DFT results

When Cs₂NaErF₆ (#225) is calculated with r²SCAN, the distance to the next valence band is 0.00 eV.

We ran r²SCAN on κ-AlF₃ and found that its distance to the next valence band is 0.00 eV.

When GeO₂ (#155) is calculated with r²SCAN, the distance to the next valence band is 0.19 eV.

When Ca₃Al₂(SeO₃)₆ (#167) is calculated with r²SCAN, the distance to the next valence band is 0.00 eV.

We ran r²SCAN on Tutton salt Tl₂Mg(SeO₄)₂·6H₂O and found that its distance to the next valence band is 0.00 eV.

We ran r²SCAN+rVV10 on Cs5Nb2S4Br9 (Immm) and found that its distance to the next valence band is 0.75 eV.

When Cs₂LiAg₃F₁₂ (#148) is calculated with r²SCAN, the distance to the next valence band is 0.05 eV.

We ran r²SCAN on CsRbTlF3 (P21/m) and found that its distance to the next valence band is 0.54 eV.